Computed values

We ran r²SCAN on MoCo<sub>3</sub> [Pm-3m] and found that its a is 3.562 Å, its density is 10.02 g/cm^3, its avg. NN distance r<sub>NN</sub> is 2.519 Å and its mean separation ⟨d⟩ between molybdenum and its 12 closest neighbors is 2.519 Å.
We ran r²SCAN on La<sub>4</sub>Sc [R-3m] (external pressure of 0.5 GPa) and found that its a is 3.638 Å, its lattice constant c is 44.03 Å, its density is 5.928 g/cm^3, its avg. NN distance r<sub>NN</sub> is 3.508 Å, its minimum first-shell distance around La is 3.421 Å and its maximum first-shell bond length around lanthanum is 3.743 Å.
We ran r²SCAN on Ti<sub>2</sub>Co [I4/mmm] and found that its a is 3.004 Å, its lattice constant c is 9.605 Å, its density is 5.926 g/cm^3, its avg. NN distance r<sub>NN</sub> is 2.593 Å, its minimum first-shell distance around Co is 2.593 Å and its maximum first-shell bond length around cobalt is 2.593 Å.
When ordered Rb<sub>0.6</sub>Na<sub>0.4</sub>I [Immm] is calculated with HSE, the a is 4.613 Å, the unit cell dimension b is 6.366 Å, the lattice constant c is 28.99 Å, the density is 3.655 g/cm^3, the avg. NN distance r<sub>NN</sub> is 3.408 Å and the mean separation ⟨d⟩ between sodium and its 5 closest neighbors is 3.150 Å.